Computed values

formula	symmetry	theory	volume [Å³ per atom]
In2GaP3	P3m1	DFT-r2SCAN	23.9